First-principles data

Crystal  Symmetry  Case  Theory  Quadrupole coupling eQVzz/h of ⁶⁹Ga [MHz]  Net spin on the atom (in its Voronoi cell) [electrons]
wurtzite GaN  P6_3mc, no. 186  Mn–vacancy complex (MnGa–VN), charge +1, spin 2, about Cs symmetry, nucleus: Ga with 4 N at 1.94 to 1.98 Å, 3.25 Å from the atom with the most spin  DD-PBE0 on HSE06 geometries  10.4  0.008